Computed values

When a Li3AlGa2S3Se3(010) slab (space group Cm) (11.0 Å slab) is calculated with HSE06@PBE, the E_vac − E_VBM is 6.34 eV.
We ran optB88-vdW on FeB-type HfSi (space group Pnma) and found that its density of states N(E) averaged over approximately E_F ± 0.4 eV is 0.283 states/eV per atom.
We ran DFT (PBEsol) on a Co-on-Ru substitution in LaRu2P2 (space group I4/mmm) (1 out of 10) and found that its substitutional energy is 0.26 eV.
We ran HSE06@PBE on the (11-20) surface of Cd2SSe (space group P3m1) (6.3 Å film) and found that its computed E_g^dir is 2.687 eV.
When a 2D sheet of ZnSiTe3 (space group R3m) (2L) is calculated with rev-vdW-DF2 (remark: doubtful), the vacuum work function is 5.01 eV.
When an ilmenite-type MgGeO3(0001) slab (space group R-3) (18.6 Å slab) is calculated with r2SCAN meta-GGA, the specific surface energy is 1.14 J/m^2.
When CoPtNi (space group Imm2) is calculated with DFT (PBE), the density of states N(E) averaged over approximately E_F ± 0.2 eV is 0.965 states/eV per atom, the mean Fermi speed is 3.219 10⁵ m/s, the spin polarisation of the electronic states near the Fermi level is -63.34 % and the largest atomic spin magnetic moment is 1.966 Bohr magnetons.
We ran DFT (PBEsol) on the (110) surface of β-Zn2V2O7 (space group C2/m) (5.0 Å film) and found that its computed E_gap is 2.40 eV.
We ran DFT (PBE) on an In2GaAlO6(11-20) slab (space group R-3) (7.9 Å slab) (remark: doubtful: it includes the strain energy of another functional's geometry) and found that its specific surface energy is 0.80 J/m^2.
We ran r2SCAN meta-GGA on KAlMo2O8 (space group P-3m1) and found that its computed E_g^dir is 4.314 eV.
When MnVBi2 (space group P-3m1) is calculated with DFT (PBE), the total magnetic moment per atom is 1.35 μB/atom.
We ran DFT (PBE) on a TiPdGe(10-10) slab (space group P-62m) (9.6 Å slab) and found that its density of states N(E) averaged over approximately E_F ± 0.2 eV is 0.912 states/eV per atom.
We ran DFT (PBE) on a Mg-on-Ti substitution in Ba2TiNbO6 (space group P4/mmm) (1 out of 4) and found that its substitutional energy is 0.54 eV.
We ran DFT (PBEsol) on the (110) surface of diamond-cubic Ge (space group Fd-3m) (12.1 Å film, hydrogen-capped) and found that its E_vac − E_VBM is 4.30 eV.
When InN (P63mc) is measured, the electron affinity is 5.8 eV (approximate). We ran DFT (PBE) on a wurtzite InN(11-20) slab (space group P6_3mc) (7.2 Å slab) and found that its CBM depth below vacuum is 4.82 eV.
When Pb substituting for Ga in zinc-blende GaSb (space group F-43m) (1 in 16) is calculated with DFT (PBE), the a-axis lattice constant is 6.270 Å, the average of the 4 shortest interatomic distances from the doping site is 2.953 Å and the atomic volume change ΔΩ/Ω_0 is 2.703 %.
When a NbC(110) slab (space group F-43m) (6.8 Å slab) is calculated with DFT-LDA, the density of states N(E) averaged over approximately E_F ± 0.2 eV is 0.332 states/eV per atom.
When the (100) surface of CoNiCu (space group I4mm) (6.2 Å film) is calculated with DFT (PBEsol), the computed E_gap is 0.00 eV.
In the lab, MoSi2 (I4/mmm) shows a = 3.2, c = 7.861 Å (tetragonal CaC2 type). We ran DFT (PBEsol) on alpha-MoSi2 and found that its a-axis lattice constant is 3.192 Å and its unit cell dimension c is 7.825 Å.
When a L10 NiCu(101) slab (space group P4/mmm) (8.0 Å slab) is calculated with DFT (PBE) (remark: doubtful: it includes the strain energy of another functional's geometry), the specific surface energy is 1.87 J/m^2.
We ran PET-OMAD-S (machine-learned potential) on a Pb-on-Ta substitution in TaNb2C3 (space group Immm) (biaxial ε_∥ = +2% in (001) ({110} in cubic indices), 1/5 substitution) and found that its substitutional energy is 7.18 eV.
We ran r2SCAN meta-GGA on a P-on-Se substitution in KMo3Se3 (space group P6_3/m) (1 out of 12) and found that its a-axis lattice constant is 9.192 Å, its unit cell dimension c is 4.492 Å, its average of the 4 shortest interatomic distances from the doping site is 2.532 Å and its atomic volume change ΔΩ/Ω_0 is -0.321 %.
We ran r²SCAN+rVV10 on Bi substituting for Te in ZrPtSe3Te (space group P3m1) (1 in 4) and found that its density of states N(E) averaged over approximately E_F ± 0.4 eV is 0.342 states/eV per atom.
When Mg4ZnCdO6 (space group Pm) is calculated with SevenNet-l3i5+D3(BJ) (machine-learned potential), the G_VRH is 81.54 GPa, the Hill Young's modulus E_H is 208.7 GPa, the highest Γ-point phonon frequency of the simulation cell is 601.7 cm^-1, the excess enthalpy over a mechanical mixture of P21/m Mg2ZnO3 and P21/m Mg2CdO3 is 13.85 meV per atom, the Poisson's ratio ν_H in the Hill approximation is 0.280 and the longitudinal sound velocity v_l (polycrystalline) is 7.252 km/s.